anatase-phase TiO$_2$ in which 1 Y and 1 Ta replace Ti atoms in a cell of 16 formula units, most stable configuration found, fully relaxed cell, P1 symmetry / r2SCAN+rVV10 (remark: not checked against measurements) / smallest unit-cell parameter 3.806 Å / middle lattice parameter 3.808 Å / length of the longest cell axis 9.715 Å / V per formula unit 35.21 Å3 / maximum atomic displacement from ideal positions 0.25 Å
α-PbO$_2$-type TiO$_2$ supercell of 8 formula units with 2 Ti replaced by Ga and another 1 by Mo, most stable configuration found, fully relaxed cell, C2 symmetry / r2SCAN+rVV10 (remark: not checked against measurements; the α-PbO2-type cell's phonons weren't tested) / smallest unit-cell parameter 4.544 Å / middle lattice parameter 4.880 Å / length of the longest cell axis 5.538 Å / V per formula unit 30.70 Å3 / maximum atomic displacement from ideal positions 0.21 Å
SmAlO$_3$ with the ilmenite structure, sp. gr. R$\bar{3}$, zero applied stress / r2SCAN+rVV10 (remark: not checked against measurements; the ilmenite-type cell's phonons weren't tested) / smallest unit-cell parameter 5.245 Å / middle lattice parameter 5.245 Å / length of the longest cell axis 14.706 Å / V per formula unit 58.39 Å3 / maximum atomic displacement from ideal positions 0.15 Å
SrGeO$_3$ with the ilmenite structure, sp. gr. R$\bar{3}$, zero applied stress / r2SCAN+rVV10 (remark: not checked against measurements; the ilmenite-type cell's phonons weren't tested) / smallest unit-cell parameter 5.235 Å / middle lattice parameter 5.235 Å / length of the longest cell axis 16.026 Å / V per formula unit 63.39 Å3 / maximum atomic displacement from ideal positions 0.20 Å
brookite TiO$_2$ with 2 Al substituting for Ti and 1 O vacancy per 16 formula units, P1, one SQS, σ$_{ij}$ = 0 / r2SCAN+rVV10 (remark: not checked against measurements; the brookite cell's phonons weren't tested) / smallest unit-cell parameter 5.106 Å / middle lattice parameter 5.433 Å / length of the longest cell axis 9.138 Å / V per formula unit 31.69 Å3 / maximum atomic displacement from ideal positions 0.39 Å
Si-doped anatase TiO$_2$ (1 Si replacing Ti per 16 f.u.), sp. gr. P$\bar{4}$m2, zero applied stress / r2SCAN+rVV10 (remark: not checked against measurements) / smallest unit-cell parameter 3.754 Å / middle lattice parameter 3.754 Å / length of the longest cell axis 9.486 Å / V per formula unit 33.43 Å3 / maximum atomic displacement from ideal positions 0.20 Å
anatase TiO2 with 1 Ga for Ti and 1 P for Ti in 8 formula units, lowest arrangement found, stress-free, space group P1 / r2SCAN+rVV10 (remark: not checked against measurements) / smallest unit-cell parameter 3.661 Å / middle lattice parameter 3.793 Å / length of the longest cell axis 9.992 Å / V per formula unit 34.68 Å3 / maximum atomic displacement from ideal positions 0.69 Å
anatase TiO$_2$ co-doped with 1 Al substituting for Ti and 1 interstitial H per 8 formula units, most stable configuration found, fully relaxed cell, P1 symmetry / r2SCAN+rVV10 (remark: not checked against measurements) / smallest unit-cell parameter 3.760 Å / middle lattice parameter 3.768 Å / length of the longest cell axis 9.486 Å / V per formula unit 33.60 Å3 / maximum atomic displacement from ideal positions 0.39 Å
brookite TiO$_2$ with 2 Y substituting for Ti and 1 O vacancy per 16 formula units, most stable configuration found, fully relaxed cell, P1 symmetry / r2SCAN+rVV10 (remark: not checked against measurements; the brookite cell is partly reconstructed; the brookite cell's phonons weren't tested) / smallest unit-cell parameter 5.222 Å / middle lattice parameter 5.536 Å / length of the longest cell axis 9.504 Å / V per formula unit 34.31 Å3 / maximum atomic displacement from ideal positions 0.64 Å
Lu-substituted, oxygen-deficient TiO$_2$ (α-PbO$_2$ type, 2 Ti replaced and 1 O removed per 16 f.u.), most stable configuration found, fully relaxed cell, P1 symmetry / r2SCAN+rVV10 (remark: not checked against measurements; the α-PbO2-type cell is partly reconstructed; the α-PbO2-type cell's phonons weren't tested) / smallest unit-cell parameter 4.617 Å / middle lattice parameter 4.978 Å / length of the longest cell axis 5.496 Å / V per formula unit 31.56 Å3 / maximum atomic displacement from ideal positions 0.55 Å
Be-substituted, oxygen-deficient TiO$_2$ (α-PbO$_2$ type, 1 Ti replaced and 1 O removed per 16 f.u.), most stable configuration found, fully relaxed cell, P1 symmetry / r2SCAN+rVV10 (remark: not checked against measurements; the α-PbO2-type cell is partly reconstructed; the α-PbO2-type cell's phonons weren't tested) / smallest unit-cell parameter 4.546 Å / middle lattice parameter 4.911 Å / length of the longest cell axis 5.482 Å / V per formula unit 30.59 Å3 / maximum atomic displacement from ideal positions 1.26 Å
anatase TiO$_2$:In,Cl (1 In replacing Ti, 1 Cl replacing O, 8-formula-unit cell), most stable configuration found, fully relaxed cell, P1 symmetry / r2SCAN+rVV10 (remark: not checked against measurements; functionals give different forms of the anatase cell) / smallest unit-cell parameter 3.734 Å / middle lattice parameter 4.337 Å / length of the longest cell axis 9.341 Å / V per formula unit 37.81 Å3 / maximum atomic displacement from ideal positions 0.64 Å
4H hexagonal PrScO3, stress-free, space group P31c / r2SCAN+rVV10 (remark: not checked against measurements; the 4H hexagonal cell's phonons weren't tested) / smallest unit-cell parameter 5.711 Å / middle lattice parameter 5.711 Å / length of the longest cell axis 9.933 Å / V per formula unit 70.14 Å3 / maximum atomic displacement from ideal positions 0.90 Å
PbZrO$_3$ in the hexagonal 4H structure, stress-free, space group Cc / r2SCAN+rVV10 (remark: not checked against measurements; the 4H hexagonal cell's phonons weren't tested) / smallest unit-cell parameter 5.916 Å / middle lattice parameter 6.101 Å / length of the longest cell axis 10.203 Å / V per formula unit 80.51 Å3 / maximum atomic displacement from ideal positions 1.28 Å
α-PbO2-type GeO2, stress-free, space group Pbcn / r2SCAN+rVV10 (remark: not checked against measurements; the α-PbO2-type cell's phonons weren't tested) / smallest unit-cell parameter 4.304 Å / middle lattice parameter 4.772 Å / length of the longest cell axis 5.323 Å / V per formula unit 27.33 Å3 / maximum atomic displacement from ideal positions 0.07 Å
Dy-substituted, oxygen-deficient TiO$_2$ (α-PbO$_2$ type, 2 Ti replaced and 1 O removed per 16 f.u.), most stable configuration found, fully relaxed cell, P1 symmetry / r2SCAN+rVV10 (remark: not checked against measurements; the α-PbO2-type cell is partly reconstructed; the α-PbO2-type cell's phonons weren't tested) / smallest unit-cell parameter 4.696 Å / middle lattice parameter 4.989 Å / length of the longest cell axis 5.410 Å / V per formula unit 31.62 Å3 / maximum atomic displacement from ideal positions 1.84 Å